Computed values

formula  space group  system  functional  remark  density of states within about 0.2 eV of the Fermi energy [states/eV per atom]
La3ScGe3  P-6m2  -  r²SCAN  doubtful  0.183
gamma-titanium aluminide  P4/mmm  (101) facet, film thickness 11.5 Å  LDA  -  1.220
NiAs-type vanadium phosphide  -  (11-20) facet, film thickness 12.4 Å  PBEsol  -  0.771
ordered W0.5Mo0.5N  P-3m1  (10-10) facet, film thickness 7.3 Å  PBE  -  0.394